[ωB97X-D3(BJ)] ligand-exchange pathway from WBr5 + SiH2Cl2 to WHBr4 + SiHBrCl2 in the gas phase: activation entropy ΔS‡ at 298 K and 1 bar for the doublet pathway from isolated reactants = -188.5 J/(mol K), ΔZPVE from the separated reactants to the doublet TS = 3.3 kJ/mol
[ωB97X-D3(BJ)] gas-phase reaction Sn(CH3)2Cl2 + HCl → Sn(CH3)Cl3 + CH4: ΔS‡(298 K, 1 bar) relative to separated reactants on the singlet surface = -145.6 J/(mol K), zero-point energy correction to the activation enthalpy from separated reactants (singlet pathway) = 0.6 kJ/mol
[ωB97X-D3(BJ)] gas-phase reaction Hf(CH3O)(MeCp)2(CH3) + Si(O)(OSiH3)2 → Hf(OSi(OSiH3)2(cyclo[C(CH3)CHCHCHCH]))(CH3O)(MeCp)(CH3), second reactant: a molecular model of a silanone, which is an Si=O; surface modeled: silica: ΔS‡(298 K, 1 bar) relative to separated reactants on the singlet surface = -200.2 J/(mol K), zero-point energy correction to the activation enthalpy from separated reactants (singlet pathway) = -0.4 kJ/mol
[ωB97X-D3(BJ)] gas-phase abstraction Ru(butadiene)(ethylbenzene) + NH2 -> Ru(cyclo[C(CH2CH2)CHCHCHCHCH])(CH2CHCHCH2) + NH3, PhEt: ethylbenzene: activation entropy ΔS‡ at 298 K and 1 bar for the doublet pathway from isolated reactants = -158.0 J/(mol K), ΔZPVE from the separated reactants to the doublet TS = -0.5 kJ/mol